DFT results

1. GeSiO4 (P21): DFT (LDA) (remark: doubtful: it includes the strain energy of another functional's geometry) formation energy per atom -2.47 eV/atom
2. tetragonal CsRbSnBr2Cl4 (I-4m2, #119): DFT-HSE06 (remark: doubtful: it includes the strain energy of another functional's geometry) mixing energy relative to CsRbSnBr6 and CsRbSnCl6 in the F-43m structure 3.208 meV/atom
3. CoNi3Si4 (R3), C substituting for Si (next to 1 Co, 6 Ni and 6 Si), 1 in 16: DFT-r2SCAN ΔE_sub 3.91 eV
4. Au2Ag, film with its surfaces parallel to the (0001) planes, parent-cubic {111} orientation, thickness of about 14 Å, with replacement of the outermost gold by palladium: DFT (LDA) average DOS within approximately ±0.2 eV of the Fermi level 0.456 states/eV per atom
5. WMoAl10 (P312), neutral Al vacancy (site 4 of 5), 36-atom cell, from the pure elements: PET-OMAD-S (machine-learned potential) defect formation enthalpy ΔHf 1.53 eV
6. ZnS (zinc(II) sulfide), film with its surfaces parallel to the (10-10) planes, about 13 Å thick, with oxygen in place of the outermost sulfur: DFT-PBEsol theoretical Eg 1.52 eV
7. Si5C2Ge3 (C2), Sn substituting for Ge (site 1 of 2), 1 in 9: r²SCANh theoretical max. energy gap near EF 1.282 eV, theoretical energy gap between occupied and unoccupied states 1.282 eV
8. SnSi2Ge3 (P3m1): PET-OMAD-S (machine-learned potential) C44 29.20 GPa
9. monoclinic Hg2OI (C2/c, #15), 2D sheet, 1 layer thick: PBE+D3(BJ) lattice constant a 7.065 Å, cell parameter along the b axis 18.29 Å
10. trigonal Cd2ZnSTe2 (P3m1, #156): DFT-PBEsol lattice constant a 4.322 Å, c-axis lattice parameter 10.61 Å
11. orthorhombic ordered CaMg0.5Cd0.5F4 (Pmm2, #25): DFT-HSE06 (remark: doubtful: it includes the strain energy of another functional's geometry) mixing energy relative to CaCdF4 and CaMgF4 in the Pmmn structure 7.783 meV/atom
12. trigonal AgCuAl (P3m1, #156): PET-MAD-S 1.6 (machine-learned potential) (remark: without LO-TO splitting) maximum zone-center phonon frequency (no LO-TO splitting) 298 cm-1